Calculated properties

surface reaction SiH2Br(a) → SiH2(a) + Br(a) on the Si termination of TiSi(210) (unit cell axes b < c < a)
functional: harmonic transition-state theory on r²SCAN+rVV10//rev-vdW-DF2
remark: the same calculation in rev-vdW-DF2 missed its lab check on barriers
log10 of the forward rate constant in s⁻¹ at 200 °C: 11.7
log10 of the forward rate constant in s⁻¹ at 300 °C: 11.9
log10 of the forward rate constant in s⁻¹ at 400 °C: 12.0
log10 of the reverse rate constant in s⁻¹ at 300 °C, per site at unit coverages: 10.6